r2SCAN gives In8P3Sb5 (R3m) a lattice constant a of 4.465 angstrom and a lattice parameter c of 87.69 angstrom.